Calculated properties

cubic CdSe(100)/cubic CdS(100) interface, fit 2 by r²SCAN+rVV10 (remark: this method missed its lab check) -> conduction-band edge of CdSe above that of CdS -0.10 eV
CuGaTe₂(110)/cubic CdSe(110) interface by HSE06 (remark: this method missed its lab check) -> conduction-band edge of CuGaTe₂ above that of CdSe 1.02 eV